strontium lead sulfide (Sr₄PbS₅) in I4/mmm, tetragonal was studied in SOGGA11, where its volume equals 28 Å³ per atom.

Within Stillinger-Weber (force field), ordered HgS₀.₂₅Te₀.₇₅ in P3m1, trigonal is found to have a volume of 31 Å³ per atom.